Simulation summary

## alpha-Al₂O₃, Y_Al-Ge_Al, charge 0, spin 1/2, about C3 symmetry, nucleus: Y with 6 O at 2.07 to 2.27 Å, part of the defect, 2.98 Å from the atom with the most spin
r2SCAN on HSE06 geometries results
remark: this charge is never the stable one; the isotropic part lacks core polarization
isotropic part of the ⁸⁹Y hyperfine tensor: 2.18 MHz
axial component b of the ⁸⁹Y hyperfine tensor (where A∥ = a + 2b): -0.09 MHz

## IGZO [#10], substitutional Tc on the Ga site, Ga and Zn ordered in rows, charge 0, spin 2, about Cs symmetry, nucleus: Ga with 5 O at 1.84 to 2.23 Å, 3.41 Å from the atom with the most spin, mean of 2 alike
DD-PBE0 on HSE06 geometries results
e²qQ/h for ⁶⁹Ga: 16.4 MHz
spin density integrated over the atom's Voronoi cell: 0.012 electrons

## aqueous cleavage of the Si-Sb bond of SiH2(OH)-SbH2 (a cluster model of antimony-doped silicon) by F⁻ with NH4⁺, 3 extra explicit H2O, [preassociated etchant] = 1 M, associative mechanism
ωB97M-V/C-PCM//B3LYP-D4 results
remark: this method missed its lab check
Gibbs energy change ΔG for forming the prereaction complex from the separated reactants at 25 °C: 25.3 kJ/mol
Gibbs free energy of the first intermediate (adduct) relative to the separated reactants at 25 °C: 13.0 kJ/mol
G_rel of intermediate 2 after bond scission and attachment of a new group to the center (25 °C, reference: separated reactants): -5.0 kJ/mol
TS3 free energy referenced to the free reactants (H transfer, 25 °C): 13.5 kJ/mol
Gibbs free energy of the product complex relative to the separated reactants at 25 °C: -47.3 kJ/mol

## interstitial F at the coincidence interface of C54 TiSi2(001) with Ta-terminated WC-type TaN(0001), most stable interstitial site that displaces no host atom, one solute atom per 1.38 nm², matched at 7:19 surface cells, rotated by 4.2°, TaN strained by -1.2% and -1.8%, with a the shortest axis and c the longest
r²SCAN results
remark: not checked against measurements; an idealized interface, with no sites tried inside the TaN; may depend strongly on the coverage; the host has moments that may be an artifact
ΔE_seg (bulk interstitial reference in TiSi₂, negative = segregation favored): -1.98 eV

## Co solute at the Σ9 (114)[11̄0] STGB in fcc Rh, 0.82 solute atoms/nm²
r²SCAN results
remark: this method missed its lab check
minimum segregation energy over all sites, relative to the most stable bulk Rh site (negative if bound): -0.19 eV

## ScF₃(100) (5-fold-coordinated site), ligand transfer F* + HI → I* + HF, which hands I to a top Sc atom (originally bonded to 5 F), lateral cell area of 1.62 nm²
RPBE//r2SCAN+rVV10 results
remark: r2SCAN+rVV10 missed its lab check on barriers; a barrierless path may exist; a higher saddle may lie on the way; the saddle covers only a later part of the step; the saddle covers only part of the step; the saddle may be that of another motion
reverse barrier from the adsorbed products: -0.01 eV

## Ta(110) (clean surface), ordered monolayer of the alkyne C8H6 (R-C≡CH → RCC* + ½ H2, R = phenyl), surface density 5.21 molecules per nm², 2 in each cell
optB88-vdW on rev-vdW-DF2 geometries results
remark: not checked against measurements
reaction energy per molecule relative to the uncoated surface and gas-phase molecules (negative = favorable): -3.78 eV

## Ga-Zn-O in the amorphous phase (Ga:Zn at. ratio 1:1), Ga atom (bonded to 4 O; to 5 O without the defect; 2.83 Å from the defect) at an O vacancy with one H 3.9 Å away (charge -1; as H on metal; the missing O was bonded to 3 Ga; the metals nearest to the vacant site are Ga at 1.3 Å, Ga at 1.5 Å, Zn at 1.8 Å, Zn at 3.2 Å and Zn at 3.3 Å)
r²SCAN results
remark: not checked against measurements; a learned potential made the glass; metals trap two of the electrons; without the cell's charged background, about 0.2 eV higher per unit of positive charge; with the core hole its sign may differ
Ga 1s XPS binding energy shift (initial-state approximation) referenced to the mean of all Ga sites in the defect-free film: -0.21 eV
Ga 1s binding energy shift without final-state effects, relative to the same atom in the absence of the defect: -0.37 eV